According to r2SCAN with spin–orbit coupling, zirconium monochloride (No. 166) (remark: The undoped crystal's own electrons and holes change the coefficient by 10 μV/K or more up to 10²⁰ per cm³ at 300 K, up to 10²⁰ at 600 K and up to 10²¹ at 900 K, and the second set's often at heavier doping and lower temperature too. Those values, of which some even have their sign reversed, hang on the overlap, and on giving electrons and holes the same relaxation time. r2SCAN can close a real gap. HSE06 gives these bands no gap) has a Seebeck coefficient along a at zero doping and T = 300 K of -38 μV/K, a Seebeck coefficient along a at zero doping and T = 600 K of -43 μV/K, a Seebeck coefficient along a at zero doping and T = 900 K of -46 μV/K, a Sc (undoped, 300 K) of -74 μV/K, a Sc (undoped, 600 K) of -113 μV/K and a Sc (undoped, 900 K) of -144 μV/K.

According to r2SCAN, KNbS2 (P63/mmc) (at 600 K) has a median phonon group velocity (heat-carrying modes, κ_max direction) of 2.3 km s⁻¹ and a median relaxation time τ of the heat carriers in the direction of maximum thermal conductivity of 6.3 ps.

At the r2SCAN level, D03 Ta3W (Fm-3m) shows an intrinsic resistivity at 300 K of 10.0 micro-ohm cm.

According to r2SCAN+rVV10, YIn2AlS6 (No. 15) has a highest lattice vibrational frequency of 504 cm⁻¹, a highest Γ-point LO phonon wavenumber of 504 cm⁻¹, an average phonon wavenumber of 214 cm⁻¹, a Debye characteristic temperature from the first moment of the phonon spectrum of 410 K, a largest gap in the phonon spectrum of 45 cm⁻¹ and a ZPE of 39.8 meV/atom.